{"formula": "tetragonal Na2LiTaS4", "sg": "P-42m", "xc": "LDA", "atomic volume [Å³/atom]": 33.3}
{"formula": "PtAg3", "sg": "C2/m", "xc": "MACE-MPA-0 (machine-learned potential)", "lowest zone-center optical phonon frequency (negative if imaginary) [cm⁻¹]": 68.36}
{"formula": "Si5CGe4", "sg": "R3m", "case": "-3% uniaxial strain along [0001]", "xc": "r2SCAN", "atomic volume [Å³/atom]": 18.7}
{"formula": "Na2HfBr6", "sg": "C2/m", "xc": "PET-MAD-S 1.6 (machine-learned potential)", "heat of formation [eV atom⁻¹]": -1.81}
{"formula": "BaIrPdO6", "sg": "P312", "case": "-1.6% biaxial strain in the (0001) plane", "xc": "PBEsol", "net spin moment [Bohr magnetons per atom]": 0.31}
{"formula": "rhombohedral YRhH6", "sg": "R-3m", "xc": "revM06", "atomic volume [Å³/atom]": 8.3}
{"formula": "tetragonal In2B3N5", "sg": "I-4m2", "xc": "PBEsol", "heat of formation [eV atom⁻¹]": -0.25}
{"formula": "trigonal SrCa2O3", "sg": "P-3m1", "case": "at p = 6 GPa", "xc": "PBEsol", "atomic volume [Å³/atom]": 14.0}
{"formula": "monoclinic Ti3WAl4", "sg": "C2/m", "xc": "LDA", "theoretical band gap [eV]": 0.00}
{"formula": "Hf3NbCN3", "sg": "Amm2", "xc": "vdW-DF3-opt1", "electronic density of states near the Fermi level (within about 0.2 eV) [states/eV per atom]": 0.316}
{"formula": "trigonal KRhS2", "sg": "P-3m1", "xc": "PET-OMat-S (machine-learned potential)", "lowest zone-center optical phonon frequency (negative if imaginary) [cm⁻¹]": 97.49, "lattice thermal conductivity at 300 K, averaged over x, y and z [W m⁻¹ K⁻¹]": 12.95, "phonon thermal conductivity perpendicular to the c-axis at 300 K [W m⁻¹ K⁻¹]": 17.38, "c-axis component of the lattice thermal conductivity tensor at 300 K [W m⁻¹ K⁻¹]": 4.097, "κl,avg (300 K, no isotope scattering) [W m⁻¹ K⁻¹]": 13.17}
{"formula": "tetragonal SrCu2O2", "sg": "I41/amd", "case": "+1.6% uniaxial deformation along [110], cell otherwise fixed", "xc": "HSE06", "theoretical smallest direct gap [eV]": 3.187, "measured": "unstrained SrCu2O2 (I41/amd): band gap 3.3 eV (298 K)"}
{"formula": "orthorhombic TiWO5", "sg": "Amm2", "xc": "PBEsol", "lowest zone-center optical phonon frequency (negative if imaginary) [cm⁻¹]": -334.9}
{"formula": "Hg2Te2Se3S", "sg": "Cm", "case": "+1.5% biaxial strain in the (001) plane", "xc": "HSE06+D3(BJ)", "remark": "without LO-TO splitting", "highest Γ-point phonon frequency [cm⁻¹]": 318}
{"formula": "triclinic Mg2Cd2Zn2Se3S3", "sg": "P1", "xc": "PBEsol", "maximum zone-centre vibrational frequency of the computational cell [cm⁻¹]": 346.7, "E_mix (ref. MgCdZnSe3 and MgCdZnS3, both Cm) [meV/atom]": 1.646, "hole effective mass mh* harmonically averaged over directions [mₑ]": 0.359}
{"formula": "orthorhombic Hf2ZrVN4", "sg": "Pmmm", "case": "at the lattice parameters of Hf2ZrTiN4", "xc": "r2SCAN+D3(BJ)", "net spin moment [Bohr magnetons per atom]": 0.27}